Calculated properties

| compound | case | functional | remark | reaction threshold energy from thermochemistry at 0 K [eV] |
|---|---|---|---|---|
| gas-phase dissociative ionization e⁻ + SbCl2(NHMe) → SbCl(NHMe)⁺ + Cl + 2 e⁻ | - | CCSD(T)//ωB97X-D3(BJ) | not checked against measurements | 10.46 |
| reaction ZrHF3(g) + e⁻ → ZrF3(g) + H⁻(g) | - | r2SCAN-D4//ωB97X-D3(BJ) | not checked against measurements | 2.36 |
| reaction AsOI2(g) + e⁻ → AsOI(g) + I⁻(g) | - | r2SCAN-D4//ωB97X-D3(BJ) | not checked against measurements | -2.34 |
| electron-impact cracking of IrI3 gas to IrI2⁺ + I + 2e⁻ | - | CCSD(T)//ωB97X-D3(BJ) | not checked against measurements; includes a large, rough spin-orbit shift; a ground state's spin is unsure | 10.36 |
| gas-phase dissociative electron attachment e⁻ + SiMe3(iPr) → SiMe3 + iPr⁻ | - | PBE0-D3(BJ)//ωB97X-D3(BJ) | not checked against measurements | 3.80 |
| gas-phase ion-pair dissociation e⁻ + NiOBr → NiO⁺ + Br⁻ + e⁻ | - | PBE0-D3(BJ)//ωB97X-D3(BJ) | not checked against measurements | 8.94 |
| the gas-phase ion-pair formation e⁻ + Cu(OH)(Me-amd) → Cu(Me-amd)⁺ + OH⁻ + e⁻ | Me-amd: N,N'-dimethylacetamidinato | r2SCAN-D4//ωB97X-D3(BJ) | not checked against measurements | 8.63 |
| gas-phase dissociative ionization e⁻ + ZnMe2(NMe3) → ZnMe(NMe3) + CH3⁺ + 2 e⁻ | - | ωB97M-V//ωB97X-D3(BJ) | not checked against measurements | 12.95 |